Calculated properties

TaW₂SnS₈, 2D sheet / DFT-r2SCAN / work function 5.96 eV